Computed values

GaAlAsSb in Cm
functional: DFT-HSE06
D(E) averaged from about 0.2 eV below to about 0.2 eV above E_F: 0.309 states/eV per atom
average Fermi velocity: 10.73 10⁵ m/s

Y₂PdGa₂ in C2/m, (010) surface plane, 8.6 Å slab
functional: DFT-HSE06
D(E) averaged from about 0.2 eV below to about 0.2 eV above E_F: 0.583 states/eV per atom

IrPdSi₂ in Pmc2₁, (110) surface plane, 9.0 Å slab
functional: DFT-HSE06
D(E) averaged from about 0.2 eV below to about 0.2 eV above E_F: 0.301 states/eV per atom

Zr₂N in P-3m1, (10-10) surface plane, 11.3 Å slab
functional: v2-sregTM
D(E) averaged from about 0.2 eV below to about 0.2 eV above E_F: 1.066 states/eV per atom

Bi₃Sb₂Te₂ in C2/m, (100) surface plane, 7.2 Å slab
functional: DFT (LDA)
D(E) averaged from about 0.2 eV below to about 0.2 eV above E_F: 0.567 states/eV per atom

MgLa₂N₂ in I4/mmm, (101) surface plane, 10.8 Å slab
functional: HISS+SOC
D(E) averaged from about 0.2 eV below to about 0.2 eV above E_F: 0.379 states/eV per atom

Au₄Ag₇Sb in C2/m, (100) surface plane, 13.0 Å slab
functional: DFT-PBEsol
D(E) averaged from about 0.2 eV below to about 0.2 eV above E_F: 0.275 states/eV per atom

NbSi₂C₃ in Imm2, (100) surface plane, 9.4 Å slab
functional: DFT-r2SCAN
D(E) averaged from about 0.2 eV below to about 0.2 eV above E_F: 0.289 states/eV per atom